Q: What does r²SCAN give for C on P's site next to P on In's site in zinc-blende InP (F-43m) (charge +1, C3v symmetry, atom: the defect's P, with 1 C and 3 P as neighbours) (remark: further local modes may be missing)?
A: The Einstein frequency along the stiffest axis (all other atoms fixed) is 388 cm^-1, the Einstein-oscillator wavenumber ν̃_E for one atom vibrating along its second-stiffest axis in an otherwise rigid lattice is 311 cm^-1 and the Einstein-oscillator wavenumber ν̃_E for one atom vibrating along its axis of smallest force constant in an otherwise rigid lattice is 311 cm^-1.

Task: estimate the r²SCAN result for the Sr_La–H_i pair in rhombohedral lanthanum aluminium oxide (charge 0, C1 symmetry, atom: the defect's H, with 1 O, 1 Sr and 1 La as neighbours).
Answer: Einstein frequency along the stiffest axis (all other atoms fixed) 3170 cm^-1, Einstein-oscillator wavenumber ν̃_E for one atom vibrating along its second-stiffest axis in an otherwise rigid lattice 1130 cm^-1 and Einstein-oscillator wavenumber ν̃_E for one atom vibrating along its axis of smallest force constant in an otherwise rigid lattice 994 cm^-1